r2SCAN+rVV10 gives the reaction O-H* + Hf(NMe2)4 → O-Hf(NMe2)3* + HNMe2 (Hf(NMe2)4 = tetrakis(dimethylamido)hafnium) at a full inhibitor layer of aniline (bound by aniline + OH* → C6H6N* + H2O; 2.7 per nm²) on a-MoO3 surface (4.1 OH nm⁻²) representing the native oxide of molybdenum (lateral cell area: 1.46 nm²) (remark: not checked against measurements; one patch of a glass that a learned potential made) a ΔE, separated reactants → adsorbed products of -2.90 eV.

PBEsol + Landauer transport gives P at the Σ7 (321)[-111] symmetric tilt grain boundary in bcc Mo (substituting for Mo, 2.69 solute atoms per nm²) (remark: the same calculation in r2SCAN missed its lab check on pure metals' clean boundaries; the solute changed the boundary's structure; may not be converged) a change in specific resistance relative to the clean grain boundary of 0.24 fΩ m², a RA of 0.978 fΩ m², an average reflection probability R of 54.7 % and a Landauer conductance per unit cross-sectional area of 0.5587 ×10¹⁵ S/m².

rev-vdW-DF2 predicts that outward migration of hydrogen at Rh(110) (1.6 H nm⁻², initial state: lowest-energy site 2.15–4.3 Å deep, final state: lowest-energy site ≤ 2.15 Å deep) has a zero-point-exclusive overall barrier height of 0.36 eV, a change in the energy barrier on including zero-point energy of 0.08 eV and a preexponential factor A at 300 °C of 6.4e+12 s⁻¹.

optB88-vdW//rev-vdW-DF2 predicts that the reaction Sc(CH3NC(CH3)NCH2)* → Sc* + CH3NC(CH3)NCH2* on Sc/Si-terminated ScSi(010) (axes c < a < b) (remark: the same calculation in rev-vdW-DF2 missed its lab check; the program warned about an electronic state) has an activation energy (Ea) relative to the adsorbed reactant state of 1.59 eV.

transition-state theory on optB88-vdW//r2SCAN+rVV10 gives the reaction HfI4 → HfI3* + I* at a full inhibitor layer of pyridine (bound by pyridine → pyridine*; 2.5 per nm²), less one molecule per cell, on bare Ru(0001) (1.57 nm² cell, gas at 10 Pa) (remark: not checked against measurements; other bonds change too; the inhibitors move aside, over an unknown barrier; with estimated vibrations) an Arrhenius activation energy of the surface reaction starting from the adsorbed state at 250 °C of 0.28 eV, a decadic logarithm of the rate coefficient in s⁻¹ for reaction out of the adsorbed state at 250 °C of 10.4, a log10(k_rev/s⁻¹) at 250 °C of 11.3 and a log10 of the forward rate per site in s⁻¹ at 250 °C, ignoring the reverse reaction of 3.9.

r2SCAN gives N on O's site next to interstitial H in bixbyite In2O3 (Ia-3) (in its lowest form at each charge) (remark: not checked against measurements) an Ω_rel at q = 0 of 3.5 Å3, a lower bound over defect orientations of the formation energy change per unit tensile biaxial strain in the (001) plane, defect charge 0 of -51 meV/%, a maximum dE_f/dε over defect orientations for biaxial tensile strain in the (001) plane, charge state 0 of -19 meV/%, a strain derivative of the defect formation energy for uniaxial stress along [110] (tensile strain positive), charge state 0, minimum over defect orientations of -20 meV/% and a rate of change of the formation energy with uniaxial-stress tensile strain along [110], q = 0, highest value over orientations of 0 meV/%.

RPBE-D3//r2SCAN+rVV10 gives AlMe2Cl adsorbed on AlN(0001), with three F for every four top Al atoms (coverage 1.00 per nm², intact) (remark: not checked against measurements; the slab has an unscreened polarization field; counts from the monomer, though the vapour can be largely dimers; at best metastable, as a reacted form is lower in r2SCAN+rVV10; a bond of the surface opens) an electronic adsorption energy ΔE_ads, exothermic negative of -2.81 eV.

PBEsol on rescaled r2SCAN geometries (VASP) predicts that Tl_Ga at the (111) CTB in gallium(III) phosphide (F-43m) (rotational twin, charge state 0) (remark: not checked against measurements) has a segregation energy at the site closest to the fault plane (negative = bound) of -0.030 eV.

r2SCAN gives an In atom (with a share of the trapped electrons; neighbours O at 2.05, 2.13, 2.23 and 2.33 Å; nearest metal In at 2.72 Å; 5.37 Å from the defect) at interstitial H (charge -1; as a hydroxyl; nearest metals Zn at 2.5 Å, Zn at 2.6 Å, Ga at 2.7 Å, In at 2.8 Å and Ga at 3.0 Å) in amorphous mixed oxide of indium, gallium and zinc in the atomic proportions 2:1:1 (remark: a learned potential made the glass; the structure isn't a minimum in HSE06; metals trap two of the electrons, and in HSE06 such forms are almost never as stable as charge +1; includes a lasting rearrangement of the glass) a sphere-projected s population difference for the same atom (defective minus defect-free) of 0.08.

rev-vdW-DF2//r2SCAN+rVV10 predicts that AlMe3 adsorbed on hydroxylated hexagonal La2O3(0001), with 10.0 OH per nm² (non-dissociative adsorption, θ = 0.83 nm⁻²) (remark: not checked against measurements; one of several forms of this termination; counts from the monomer, though the vapour can be largely dimers; the surface is metastable, as it has a lower form; a bond of the surface opens) has an electronic adsorption energy ΔE_ads, exothermic negative of -1.90 eV.

ωB97M-V/SMD//B3LYP-D4 with 12 explicit outer waters plus a DLPNO-CCSD(T) correction found without them predicts that the aqueous-phase deprotonation reaction C6H10N3O2⁺ → C6H9N3O2 + H⁺ (ligand, in any protonation state: L-histidinate) (remark: the method's mean absolute error on like measurements is 1.0 log units) has a pKa (25 °C) of 6.0.

r2SCAN+rVV10 gives the reaction C4H11O3Si* + H* → Si(nBu)(OH)3 at a full inhibitor layer of butyltrihydroxysilane (bound by Si(nBu)(OH)3 + OH* → SiC4H11O3* + H2O; 3.6 per nm²) on amorphous Al2O3 with 7.2 OH/nm² (lateral cell area: 1.11 nm²) (remark: one patch of a glass that a learned potential made; the slab has a lower form) a H–O separation at the saddle point for the bond that forms of 1.17 angstrom, a dTS(O–H) of the bond cleaved in the reaction of 1.28 angstrom and a TS imaginary frequency (lower bound) of 629 cm^-1.